Simulation summary

* Cu2SnSTeSe [P21]: vdW-DF-cx (remark: doubtful: it includes the strain energy of another functional's geometry) mixing energy relative to Cu₂SnSSe₂ and Cu₂SnSTe₂ in the Cmc21 structure 3.635 meV/atom